Computed values

According to DFT (r2SCAN), Nb5Te4 on Si(110) has an interface energy of 0.78 J/m².

At the DFT (r2SCAN) level, WC on β-Ga2O3(-201) shows an interface energy of 0.45 J/m².

According to DFT (r2SCAN), CoAs in contact with 6H-SiC(0001) has an interface energy of 1.30 J/m².

According to DFT (r2SCAN), Ru2Si in contact with diamond(001) has an interface energy of 3.93 J/m².